Computed values

GGA-PBEsol gives Ru3Ir2Co [C2/m] (-0.5% biaxial strain in the (100) plane) a lattice constant a of 8.808 Å, a lattice constant b of 2.646 Å, a lattice constant c of 7.393 Å, a density of 15.90 g/cm³, a mean distance to the nearest neighbour of 2.589 Å and a shortest distance from Co to its first shell of neighbours of 2.577 Å.